According to AM05, Ba2CoCuN2 (Pmmm) has a density of states within about 0.4 eV of the Fermi energy of 0.687 states/eV per atom and a largest atomic spin magnetic moment of 0.887 μ_B.
At the MS1 level, monoclinic Ca2NbO3 (C2/m) (remark: doubtful: a missing or small moment may come from starting with too little spin, or none) shows a density of states within about 0.4 eV of the Fermi energy of 0.417 states/eV per atom.
According to r2SCAN+rVV10, orthorhombic PtCoNi14 (Amm2) has a density of states within about 0.4 eV of the Fermi energy of 1.118 states/eV per atom, a spin polarisation in the vicinity of the Fermi level of -74.64 % and a largest atomic spin magnetic moment of 2.041 μ_B.
According to r2SCAN, orthorhombic Mo2InGaO8 (Imm2) (at 2.5 GPa) has a density of states within about 0.4 eV of the Fermi energy of 0.236 states/eV per atom, a spin polarisation in the vicinity of the Fermi level of 79.55 % and a largest atomic spin magnetic moment of 1.228 μ_B.
According to vdW-DF, orthorhombic MnFe2Pd2Ni7 (Pmm2) (-3% biaxial strain in the (001) plane) has a density of states within about 0.4 eV of the Fermi energy of 0.818 states/eV per atom, a spin polarisation in the vicinity of the Fermi level of -40.43 % and a largest atomic spin magnetic moment of 3.368 μ_B.
According to PBEsol, Sr3NbFe2O9 (P-3m1) has a density of states within about 0.4 eV of the Fermi energy of 0.243 states/eV per atom, a spin polarisation in the vicinity of the Fermi level of -36.62 %, a G_VRH of 93.20 GPa, a Young's modulus (Voigt–Reuss–Hill average) of 231.6 GPa, an elastic stiffness constant C11 of 278.8 GPa and an elastic stiffness constant C12 of 89.57 GPa.
At the HSE06 level, monoclinic BiSb3Se6 (C2/c) shows a density of states within about 0.4 eV of the Fermi energy of 0.322 states/eV per atom.
According to r2SCAN, Al5Te6 (C2/m) has a density of states within about 0.4 eV of the Fermi energy of 0.269 states/eV per atom, a G_VRH of 31.77 GPa, a Young's modulus (Voigt–Reuss–Hill average) of 78.90 GPa, a Poisson's ratio (Hill) of 0.242, a longitudinal sound velocity vl (polycrystalline) of 4.229 km/s and a transverse wave speed cT in a polycrystalline solid of 2.468 km/s.